DFT results

With DFT (r2SCAN), we obtain for an O atom (bonded to 1 In, 1 Ga and 1 Zn; 2.90 Å from the defect) at interstitial H (charge -1; as H on metal; nearest metals In at 1.8 Å, In at 2.0 Å, In at 3.3 Å, Zn at 3.4 Å and Ga at 3.4 Å) in InGaZnO4 (amorphous, low density, 5.53 g/cm³) (remark: such values missed their lab check; a learned potential made the glass; usually not the lowest form at this charge; the sign means little, as η is near 1) a ¹⁷O quadrupolar coupling constant C_Q of -2.72 MHz and an electric-field-gradient (EFG) asymmetry η of 0.91.